Calculated properties

According to HSE06, substitutional chlorine on the selenium site (ClSe) (site 1 of 2) in Zn₂Hg₂SeTe₃ [No. 6] (substitution level 1/4) (remark: doubtful) has a calculated largest spacing between adjacent energy levels near the Fermi level of 0.529 eV. According to HSE06, substitutional cadmium on the aluminum site (CdAl) in AlOsMoLi [No. 216] (substitution level 1/8) has an electronic DOS in a window of about ±0.4 eV centered on the Fermi energy of 0.262 states/eV per atom.